With HSE06 hybrid DFT, we obtain for triclinic AgHCO₃ (space group P-1) a theoretical lowest direct bandgap of 4.00 eV.

Calculations on Na3Li2Ge2S5 (space group P-1) (gap: HSE06, wavelength: 589, thickness: 500) with r2SCAN meta-GGA yield a theoretical Kane energy E_P of the lowest direct interband transition of 1.09 eV.